Simulation summary

| Crystal | Symmetry | Case | Theory | Result |
|---|---|---|---|---|
| Au2Ag3Y4 | P-3m1 | 197Au Mössbauer spectrum | r2SCAN meta-GGA | Mössbauer quadrupole splitting of gold 0.64 mm/s; main component V_zz of the EFG tensor at Au 6.08 ×10²¹ V/m²; asymmetry parameter of the electric field gradient at Au 0.00 |
| Mg6PdAu | I4/mmm | 197Au Mössbauer spectrum | r2SCAN meta-GGA | Mössbauer quadrupole splitting of gold 0.52 mm/s; main component V_zz of the EFG tensor at Au 4.92 ×10²¹ V/m²; asymmetry parameter of the electric field gradient at Au 0.00 |
| SnIrLa2 | P2_1/m | 193Ir Mössbauer spectrum | r2SCAN meta-GGA | Mössbauer quadrupole splitting of iridium -6.00 mm/s; main component V_zz of the EFG tensor at Ir -35.8 ×10²¹ V/m²; asymmetry parameter of the electric field gradient at Ir 0.73 |
| Au3Na2RbAs2 | R-3m | 197Au Mössbauer spectrum | r2SCAN+rVV10 | Mössbauer quadrupole splitting of gold -4.00 mm/s; main component V_zz of the EFG tensor at Au -37.6 ×10²¹ V/m²; asymmetry parameter of the electric field gradient at Au 0.12 |
| Ca3Ir2In3 | Pnma | 193Ir Mössbauer spectrum | r2SCAN meta-GGA | Mössbauer quadrupole splitting of iridium 2.10 mm/s; main component V_zz of the EFG tensor at Ir 11.8 ×10²¹ V/m²; asymmetry parameter of the electric field gradient at Ir 0.98 |
| IrPr2K2O7 | R-3c | 193Ir Mössbauer spectrum | r2SCAN meta-GGA | Mössbauer quadrupole splitting of iridium 0.84 mm/s; main component V_zz of the EFG tensor at Ir 5.42 ×10²¹ V/m²; asymmetry parameter of the electric field gradient at Ir 0.03 |
| Pt2IrLa8C | P2/m | 193Ir Mössbauer spectrum | r2SCAN meta-GGA | Mössbauer quadrupole splitting of iridium 1.16 mm/s; main component V_zz of the EFG tensor at Ir 6.69 ×10²¹ V/m²; asymmetry parameter of the electric field gradient at Ir 0.88 |
| Ga2Zn8Ir | C2/m | 193Ir Mössbauer spectrum | r2SCAN meta-GGA | Mössbauer quadrupole splitting of iridium 1.82 mm/s; main component V_zz of the EFG tensor at Ir 11.5 ×10²¹ V/m²; asymmetry parameter of the electric field gradient at Ir 0.39 |
| Au2BaGeS4 | I222 | 197Au Mössbauer spectrum | r2SCAN+rVV10 | Mössbauer quadrupole splitting of gold -4.82 mm/s; main component V_zz of the EFG tensor at Au -45.4 ×10²¹ V/m²; asymmetry parameter of the electric field gradient at Au 0.02 |
| IrAg2O4 | C2/m | 193Ir Mössbauer spectrum | r2SCAN meta-GGA | Mössbauer quadrupole splitting of iridium -1.62 mm/s; main component V_zz of the EFG tensor at Ir -10.1 ×10²¹ V/m²; asymmetry parameter of the electric field gradient at Ir 0.51 |
| Al3Au2Y2 | C2/m | 197Au Mössbauer spectrum | r2SCAN meta-GGA | Mössbauer quadrupole splitting of gold 2.14 mm/s; main component V_zz of the EFG tensor at Au 19.4 ×10²¹ V/m²; asymmetry parameter of the electric field gradient at Au 0.48 |
| ZnAuNb3 | P2_13 | 197Au Mössbauer spectrum | r2SCAN meta-GGA | Mössbauer quadrupole splitting of gold -1.33 mm/s; main component V_zz of the EFG tensor at Au -12.5 ×10²¹ V/m²; asymmetry parameter of the electric field gradient at Au 0.00 |
| V4AuC2S | P-6m2 | 197Au Mössbauer spectrum | r2SCAN meta-GGA | Mössbauer quadrupole splitting of gold -1.97 mm/s; main component V_zz of the EFG tensor at Au -18.6 ×10²¹ V/m²; asymmetry parameter of the electric field gradient at Au 0.00 |
| Ir2Ru | Immm | 193Ir Mössbauer spectrum | r2SCAN meta-GGA | Mössbauer quadrupole splitting of iridium 0.11 mm/s; main component V_zz of the EFG tensor at Ir 0.73 ×10²¹ V/m²; asymmetry parameter of the electric field gradient at Ir 0.28 |
| GaAuO2 | R-3m | 197Au Mössbauer spectrum | r2SCAN meta-GGA | Mössbauer quadrupole splitting of gold -1.82 mm/s; main component V_zz of the EFG tensor at Au -17.1 ×10²¹ V/m²; asymmetry parameter of the electric field gradient at Au 0.00 |
| Zr3RuIr2 | Cmmm | 193Ir Mössbauer spectrum | r2SCAN meta-GGA | Mössbauer quadrupole splitting of iridium 0.89 mm/s; main component V_zz of the EFG tensor at Ir 5.79 ×10²¹ V/m²; asymmetry parameter of the electric field gradient at Ir 0.04 |
| Pd5Au | C2/m | 197Au Mössbauer spectrum | r2SCAN meta-GGA | Mössbauer quadrupole splitting of gold -0.08 mm/s; main component V_zz of the EFG tensor at Au -0.71 ×10²¹ V/m²; asymmetry parameter of the electric field gradient at Au 0.36 |
| Zn2AuPt | I4/mmm | 197Au Mössbauer spectrum | r2SCAN meta-GGA | Mössbauer quadrupole splitting of gold 1.81 mm/s; main component V_zz of the EFG tensor at Au 17.1 ×10²¹ V/m²; asymmetry parameter of the electric field gradient at Au 0.00 |
| BaLa2IrO8 | P2/m | 193Ir Mössbauer spectrum | r2SCAN meta-GGA | Mössbauer quadrupole splitting of iridium 0.94 mm/s; main component V_zz of the EFG tensor at Ir 6.07 ×10²¹ V/m²; asymmetry parameter of the electric field gradient at Ir 0.10 |
| K4Au2SbAs | Amm2 | 197Au Mössbauer spectrum | r2SCAN+rVV10 | Mössbauer quadrupole splitting of gold -5.24 mm/s; main component V_zz of the EFG tensor at Au -49.4 ×10²¹ V/m²; asymmetry parameter of the electric field gradient at Au 0.10 |
| Y2AuGe3 | Fmmm | 197Au Mössbauer spectrum | r2SCAN meta-GGA | Mössbauer quadrupole splitting of gold 0.19 mm/s; main component V_zz of the EFG tensor at Au 1.74 ×10²¹ V/m²; asymmetry parameter of the electric field gradient at Au 0.15 |
| IrAgO4 | P-1 | 193Ir Mössbauer spectrum | r2SCAN meta-GGA | Mössbauer quadrupole splitting of iridium 0.94 mm/s; main component V_zz of the EFG tensor at Ir 5.68 ×10²¹ V/m²; asymmetry parameter of the electric field gradient at Ir 0.65 |
| AuGe5Te4 | Cm | 197Au Mössbauer spectrum | r2SCAN+rVV10 | Mössbauer quadrupole splitting of gold -1.35 mm/s; main component V_zz of the EFG tensor at Au -12.7 ×10²¹ V/m²; asymmetry parameter of the electric field gradient at Au 0.07 |
| Mn7AuN2 | P4/mmm | 197Au Mössbauer spectrum | r2SCAN meta-GGA | Mössbauer quadrupole splitting of gold -0.01 mm/s; main component V_zz of the EFG tensor at Au -0.088 ×10²¹ V/m²; asymmetry parameter of the electric field gradient at Au 0.00 |
| RbYAuTe3 | Cmcm | 197Au Mössbauer spectrum | r2SCAN+rVV10 | Mössbauer quadrupole splitting of gold -0.99 mm/s; main component V_zz of the EFG tensor at Au -8.44 ×10²¹ V/m²; asymmetry parameter of the electric field gradient at Au 0.79 |
| IrAuI4 | C2/c | 197Au Mössbauer spectrum | r2SCAN+rVV10 | Mössbauer quadrupole splitting of gold -4.18 mm/s; main component V_zz of the EFG tensor at Au -39.4 ×10²¹ V/m²; asymmetry parameter of the electric field gradient at Au 0.04 |
| Sn12Au4Ba | Im-3 | 197Au Mössbauer spectrum | r2SCAN meta-GGA | Mössbauer quadrupole splitting of gold 0.81 mm/s; main component V_zz of the EFG tensor at Au 7.60 ×10²¹ V/m²; asymmetry parameter of the electric field gradient at Au 0.00 |
| AuAg3Pd12 | P4/mmm | 197Au Mössbauer spectrum | r2SCAN meta-GGA | Mössbauer quadrupole splitting of gold -0.03 mm/s; main component V_zz of the EFG tensor at Au -0.29 ×10²¹ V/m²; asymmetry parameter of the electric field gradient at Au 0.00 |
| IrRhFe14 | P4/mmm | 193Ir Mössbauer spectrum | r2SCAN meta-GGA | Mössbauer quadrupole splitting of iridium 0.16 mm/s; main component V_zz of the EFG tensor at Ir 1.05 ×10²¹ V/m²; asymmetry parameter of the electric field gradient at Ir 0.00 |
| AuCuO2 | I4_122 | 197Au Mössbauer spectrum | r2SCAN meta-GGA | Mössbauer quadrupole splitting of gold 2.78 mm/s; main component V_zz of the EFG tensor at Au 25.6 ×10²¹ V/m²; asymmetry parameter of the electric field gradient at Au 0.40 |
| In3Ir2Mg3 | P-62m | 193Ir Mössbauer spectrum | r2SCAN meta-GGA | Mössbauer quadrupole splitting of iridium -0.62 mm/s; main component V_zz of the EFG tensor at Ir -4.04 ×10²¹ V/m²; asymmetry parameter of the electric field gradient at Ir 0.00 |
| SnAu4Sr | F-43m | 197Au Mössbauer spectrum | r2SCAN meta-GGA | Mössbauer quadrupole splitting of gold -2.44 mm/s; main component V_zz of the EFG tensor at Au -23.0 ×10²¹ V/m²; asymmetry parameter of the electric field gradient at Au 0.00 |